At the r2SCAN level, tetragonal LiCuNp2O2Se2 (P-4m2) shows a 2p-projected electron count per O site in the occupied bands of 4.7, an occupied O 2p band centre relative to the VBM of -5.09 eV, a 4p-projected electron count per Se site in the occupied bands of 4.8 and an occupied Se 4p band centre relative to the VBM of -4.19 eV.
According to r2SCAN+rVV10, monoclinic La4SnGeTe2 (P2/m) has a 5p-projected electron count per Sn site in the occupied bands of 3.0, a tin 5p band centre (filled states only, Fermi level at zero) of -0.80 eV, a 4s-projected electron count per Ge site in the occupied bands of 1.4, a germanium 4s band centre (filled states only, Fermi level at zero) of -7.13 eV, a 4p-projected electron count per Ge site in the occupied bands of 3.1 and a germanium 4p band centre (filled states only, Fermi level at zero) of -0.84 eV.
At the r2SCAN level, tetragonal intermetallic Nb3Mo2 (I4/mmm) shows a 4d-projected electron count per Nb site in the occupied bands of 4.2, a niobium 4d band centre (filled states only, Fermi level at zero) of -1.95 eV, a 4d-projected electron count per Mo site in the occupied bands of 5.3 and a molybdenum 4d band centre (filled states only, Fermi level at zero) of -1.94 eV.
At the r2SCAN level, AgCrSnSe3 (Cmcm) shows a 4d-projected electron count per Ag site in the occupied bands of 9.8, an occupied Ag 4d band centre relative to the VBM of -4.18 eV, a 3d-projected electron count per Cr site in the occupied bands of 4.7, an occupied Cr 3d band centre relative to the VBM of -2.30 eV, a 5s-projected electron count per Sn site in the occupied bands of 1.7 and an occupied Sn 5s band centre relative to the VBM of -6.36 eV.
At the r2SCAN level, Ta2VFe5B2 (P4/mbm) shows a 5d-projected electron count per Ta site in the occupied bands of 4.0, a tantalum 5d band centre (filled states only, Fermi level at zero) of -3.16 eV, a 3d-projected electron count per V site in the occupied bands of 3.9, a vanadium 3d band centre (filled states only, Fermi level at zero) of -2.49 eV, a 3d-projected electron count per Fe site in the occupied bands of 6.9 and an iron 3d band centre (filled states only, Fermi level at zero) of -2.31 eV.
According to r2SCAN, tetragonal intermetallic V2CrNi (P4/mmm) has a 3d-projected electron count per V site in the occupied bands of 3.9, a vanadium 3d band centre (filled states only, Fermi level at zero) of -2.01 eV, a 3d-projected electron count per Cr site in the occupied bands of 5.3, a chromium 3d band centre (filled states only, Fermi level at zero) of -1.94 eV, a 3d-projected electron count per Ni site in the occupied bands of 8.7 and a nickel 3d band centre (filled states only, Fermi level at zero) of -2.73 eV.
According to r2SCAN+rVV10, triclinic C24H20N2O12 (P-1) has a 2p-projected electron count per C site in the occupied bands of 2.5, an occupied C 2p band centre relative to the VBM of -4.68 eV, a 1s-projected electron count per H site in the occupied bands of 0.6, an occupied H 1s band centre relative to the VBM of -6.25 eV, a 2p-projected electron count per O site in the occupied bands of 4.7 and an occupied O 2p band centre relative to the VBM of -3.40 eV.
At the r2SCAN level, orthorhombic sodium calcium niobium oxide Na3Ca2NbO6 (Fddd) shows a 4d-projected electron count per Nb site in the occupied bands of 2.6, an occupied Nb 4d band centre relative to the VBM of -2.87 eV, a 2p-projected electron count per O site in the occupied bands of 5.2 and an occupied O 2p band centre relative to the VBM of -1.33 eV.
According to r2SCAN, PdAuBi (I4mm) has a 6p-projected electron count per Bi site in the occupied bands of 3.1 and a bismuth 6p band centre (filled states only, Fermi level at zero) of -4.06 eV.
At the r2SCAN+rVV10 level, triclinic HgAl2Te3S (P1) shows a 5d-projected electron count per Hg site in the occupied bands of 10, an occupied Hg 5d band centre relative to the VBM of -6.56 eV, a 3p-projected electron count per Al site in the occupied bands of 1.8, a 5s-projected electron count per Te site in the occupied bands of 1.7, an occupied Te 5s band centre relative to the VBM of -10.67 eV and a 5p-projected electron count per Te site in the occupied bands of 4.5.
At the r2SCAN level, La12Ni2Ir5 (C2/m) shows a 5d-projected electron count per La site in the occupied bands of 2.2, a lanthanum 5d band centre (filled states only, Fermi level at zero) of -2.01 eV, a 4f-projected electron count per La site in the occupied bands of 0.2, a lanthanum 4f band centre (filled states only, Fermi level at zero) of -2.05 eV, a 3d-projected electron count per Ni site in the occupied bands of 8.8 and a nickel 3d band centre (filled states only, Fermi level at zero) of -2.09 eV.
At the r2SCAN+rVV10 level, monoclinic barium tin nitride Ba3Sn2N2 (P21/m) shows a 2p-projected electron count per N site in the occupied bands of 4.5 and a nitrogen 2p band centre (filled states only, Fermi level at zero) of -1.88 eV.
At the r2SCAN level, rhombohedral intermetallic Sc4Ni2PdAu (R-3m) shows a 5d-projected electron count per Au site in the occupied bands of 9.5 and a gold 5d band centre (filled states only, Fermi level at zero) of -5.61 eV.
According to r2SCAN, orthorhombic lanthanum hafnium oxide La2HfO5 (Pnma) has a 5d-projected electron count per La site in the occupied bands of 1.1, an occupied La 5d band centre relative to the VBM of -1.89 eV, a 4f-projected electron count per La site in the occupied bands of 0.2, an occupied La 4f band centre relative to the VBM of -0.87 eV, a 5d-projected electron count per Hf site in the occupied bands of 1.8 and an occupied Hf 5d band centre relative to the VBM of -2.55 eV.
At the r2SCAN+rVV10 level, tetragonal cesium gold iodide Cs3Au2I7 (I4/mmm) shows a 5p-projected electron count per Cs site in the occupied bands of 6.0, a cesium 5p band centre (filled states only, Fermi level at zero) of -8.17 eV, a 5d-projected electron count per Au site in the occupied bands of 9.5, a gold 5d band centre (filled states only, Fermi level at zero) of -4.04 eV, a 5p-projected electron count per I site in the occupied bands of 5.4 and an iodine 5p band centre (filled states only, Fermi level at zero) of -2.18 eV.
According to r2SCAN, monoclinic intermetallic La3In3Al (C2/m) has a 5d-projected electron count per La site in the occupied bands of 2.1, a lanthanum 5d band centre (filled states only, Fermi level at zero) of -1.44 eV, a 4f-projected electron count per La site in the occupied bands of 0.1, a lanthanum 4f band centre (filled states only, Fermi level at zero) of -1.01 eV, a 5s-projected electron count per In site in the occupied bands of 1.1 and an indium 5s band centre (filled states only, Fermi level at zero) of -5.44 eV.
At the r2SCAN level, tolovkite (IrSbS) (P213) shows a 5d-projected electron count per Ir site in the occupied bands of 8.0, an occupied Ir 5d band centre relative to the VBM of -2.36 eV, a 5s-projected electron count per Sb site in the occupied bands of 1.6, an occupied Sb 5s band centre relative to the VBM of -9.07 eV, a 5p-projected electron count per Sb site in the occupied bands of 3.0 and an occupied Sb 5p band centre relative to the VBM of -3.35 eV.
According to r2SCAN, CaAl2Si2O7(OH)2·H2O (Pnma) has a 2p-projected electron count per O site in the occupied bands of 5.2 and an occupied O 2p band centre relative to the VBM of -2.81 eV.
At the r2SCAN+rVV10 level, monoclinic C5H18Cl3N5O3RuS (P21) shows a 2p-projected electron count per N site in the occupied bands of 4.0, an occupied N 2p band centre relative to the VBM of -6.16 eV, a 1s-projected electron count per H site in the occupied bands of 0.5, an occupied H 1s band centre relative to the VBM of -7.19 eV, a 3p-projected electron count per S site in the occupied bands of 2.4 and an occupied S 3p band centre relative to the VBM of -6.84 eV.
At the r2SCAN level, tetragonal intermetallic CaY4Zn5 (P4/mmm) shows a 4d-projected electron count per Y site in the occupied bands of 2.6, an yttrium 4d band centre (filled states only, Fermi level at zero) of -1.72 eV, a 3d-projected electron count per Zn site in the occupied bands of 9.9 and a zinc 3d band centre (filled states only, Fermi level at zero) of -7.18 eV.
According to r2SCAN+U, rhombohedral cesium indium neptunium bromide CsIn2NpBr6 (R3) has a 5p-projected electron count per Cs site in the occupied bands of 6.0, an occupied Cs 5p band centre relative to the VBM of -8.08 eV, a 5s-projected electron count per In site in the occupied bands of 1.9, an occupied In 5s band centre relative to the VBM of -2.61 eV, a 5p-projected electron count per In site in the occupied bands of 0.8 and a 6d-projected electron count per Np site in the occupied bands of 1.7.
At the r2SCAN level, hexagonal calcium manganese gallium germanide Ca3MnGa3Ge2 (P-62m) shows a 3d-projected electron count per Mn site in the occupied bands of 5.5, a manganese 3d band centre (filled states only, Fermi level at zero) of -3.10 eV, a 4s-projected electron count per Ga site in the occupied bands of 1.3, a gallium 4s band centre (filled states only, Fermi level at zero) of -6.05 eV, a 4p-projected electron count per Ga site in the occupied bands of 2.5 and a gallium 4p band centre (filled states only, Fermi level at zero) of -2.64 eV.
According to r2SCAN, tetragonal intermetallic VRu3Ga2 (P4/mmm) has a 4p-projected electron count per Ga site in the occupied bands of 2.1 and a gallium 4p band centre (filled states only, Fermi level at zero) of -4.05 eV.
According to r2SCAN, tetragonal intermetallic La6Fe9Al5 (I4/mcm) has a 5d-projected electron count per La site in the occupied bands of 2.3, a lanthanum 5d band centre (filled states only, Fermi level at zero) of -1.50 eV, a 4f-projected electron count per La site in the occupied bands of 0.1, a lanthanum 4f band centre (filled states only, Fermi level at zero) of -1.04 eV, a 3d-projected electron count per Fe site in the occupied bands of 6.7 and an iron 3d band centre (filled states only, Fermi level at zero) of -2.66 eV.
According to r2SCAN, tetragonal intermetallic Sc5Mg2RuRh2 (P4/mbm) has a 3d-projected electron count per Sc site in the occupied bands of 1.9, a scandium 3d band centre (filled states only, Fermi level at zero) of -1.90 eV, a 4d-projected electron count per Ru site in the occupied bands of 7.6, a ruthenium 4d band centre (filled states only, Fermi level at zero) of -2.05 eV, a 4d-projected electron count per Rh site in the occupied bands of 8.6 and a rhodium 4d band centre (filled states only, Fermi level at zero) of -2.79 eV.
At the r2SCAN level, K2Ti2Sn2O7 (P-3m1) shows a 3p-projected electron count per K site in the occupied bands of 6.0, an occupied K 3p band centre relative to the VBM of -12.84 eV, a 3d-projected electron count per Ti site in the occupied bands of 2.1, an occupied Ti 3d band centre relative to the VBM of -3.84 eV, a 5s-projected electron count per Sn site in the occupied bands of 1.5 and an occupied Sn 5s band centre relative to the VBM of -4.24 eV.
According to r2SCAN, hexagonal intermetallic CoRu3 (P63/mmc) has a 3d-projected electron count per Co site in the occupied bands of 7.7, a cobalt 3d band centre (filled states only, Fermi level at zero) of -2.48 eV, a 4d-projected electron count per Ru site in the occupied bands of 7.2 and a ruthenium 4d band centre (filled states only, Fermi level at zero) of -3.40 eV.
According to r2SCAN, Zr12Zn3In (P4/mmm) has a 5p-projected electron count per In site in the occupied bands of 2.5 and an indium 5p band centre (filled states only, Fermi level at zero) of -2.28 eV.
At the r2SCAN+U+rVV10 level, triclinic C6H24Ba2N2NiO24 (P-1) shows a 2p-projected electron count per O site in the occupied bands of 4.8, an occupied O 2p band centre relative to the VBM of -3.73 eV, a 2p-projected electron count per N site in the occupied bands of 1.8, an occupied N 2p band centre relative to the VBM of -8.21 eV, a 1s-projected electron count per H site in the occupied bands of 0.4 and an occupied H 1s band centre relative to the VBM of -6.69 eV.
According to r2SCAN, BaCuZnGa (R3m) has a 5p-projected electron count per Ba site in the occupied bands of 6.0, a barium 5p band centre (filled states only, Fermi level at zero) of -14.19 eV, a 3d-projected electron count per Cu site in the occupied bands of 9.8, a copper 3d band centre (filled states only, Fermi level at zero) of -3.26 eV, a 3d-projected electron count per Zn site in the occupied bands of 10 and a zinc 3d band centre (filled states only, Fermi level at zero) of -7.57 eV.
According to r2SCAN, orthorhombic titanium gallium nitride Ti4GaN2 (Cmcm) has a 2p-projected electron count per N site in the occupied bands of 4.2 and a nitrogen 2p band centre (filled states only, Fermi level at zero) of -5.30 eV.
According to r2SCAN+rVV10, orthorhombic CmPoCl (Pnma) has a Cm 6d PDOS per atom integrated over occupied states of 1.8, a Cm 5f PDOS per atom integrated over occupied states of 7.1, an ε_5f − E_VBM (Cm, occupied states) of -3.69 eV, a 6p-projected electron count per Po site in the occupied bands of 4.4, an occupied Po 6p band centre relative to the VBM of -1.74 eV and a 3p-projected electron count per Cl site in the occupied bands of 5.3.